First-principles data

amorphous Si3N4 with 4.3 NH2 and 4.3 NH per nm², FC6H4NH2 adsorbed, 1.16 nm² cell; r2SCAN+rVV10 (remark: one patch of a glass that a learned potential made; the reference surface relaxed to a lower form; the slab has a lower form); d(H_ads–N_surf), shortest 2.08 Å; sum of the Bader net atomic charges over the adsorbed molecule -0.03 e
AlN(0001) with 3/4 ML NH2 and 1/4 ML NH3 on the top-layer Al atoms, butanethiol adsorbed, 1.00 nm² cell; r2SCAN+rVV10 (remark: the polar slab has an unscreened field); d(H_ads–N_surf), shortest 2.36 Å; sum of the Bader net atomic charges over the adsorbed molecule -0.02 e